At the r²SCAN+rVV10 level, the reaction Si-H + HCl → Si-Cl + H2 of one molecule with one Si-H bond in hydrogenated amorphous Si network (H12Si108) in which 10% of the atoms are H (at one 1.5 Å bond picked as typical, with the attacked Si bonded to H at 1.50, Si at 2.38, Si at 2.39 and Si at 2.41 Å, and the leaving H to 1 Si, in the product) (remark: a learned potential made the glass) shows a net atomic charge on the attacked Si (Bader) of 0.41 e and a Bader charge of the molecule-derived Cl of -0.78 e.
At the r²SCAN+rVV10 level, the reaction Si-O + HCl → Si-Cl + H-O of one molecule with one Si-O bond in amorphous Hf2Si2O5N2 network (at one 1.7 Å bond picked as typical, with the attacked Si bonded to 3 O and 1 N, and the leaving O to 2 Si and 1 Hf at angles of 121° and 127° to the bond, in the product) (remark: a learned potential made the glass; other bonds change too; the molecule splits at another bond first) shows a net atomic charge on the attacked Si (Bader) of 3.12 e, a Bader charge of the leaving oxygen of -1.49 e, a Bader charge of the molecule-derived Cl of -0.76 e and a Bader charge of the transferred hydrogen of 0.65 e.
At the r²SCAN+rVV10 level, the reaction Si-CH3 + H2S → Si-SH + CH4 of one molecule with one Si-CH3 bond in hydrogenated amorphous silicon carbide (a-SiC:H, 42 at.% H, Si40C44H60 cell) (at one 1.86 Å bond picked as typical, with the attacked Si bonded to 4 C, and the leaving C to 3 H and 1 Si at angles of 107°, 113° and 114° to the bond, with the molecule beside it, before it reacts) (remark: the glass is a bond-switching model) shows a net atomic charge on the attacked Si (Bader) of 2.75 e, a Bader charge of the leaving carbon of -0.77 e, a Bader charge of the molecule-derived S of 0.06 e and a Bader charge of the transferred hydrogen of 0.01 e.
At the r²SCAN+rVV10 level, the reaction Si-CH3 + CH3OH → Si-OCH3 + CH4 of one molecule with one Si-CH3 bond in low-k organosilicate glass (SiCOH) with a 1:3 CH3:Si ratio (Si30C10O55H30 supercell) (at one 1.83 Å bond picked as typical, with the attacked Si bonded to O at 1.61, O at 1.63, O at 1.65 and C at 1.83 Å, and the leaving C to 3 H and 1 Si at angles of 110°, 111° and 112° to the bond, before the molecule comes) (remark: the glass is a bond-switching model) shows a net atomic charge on the attacked Si (Bader) of 3.14 e and a Bader charge of the leaving carbon of -0.79 e.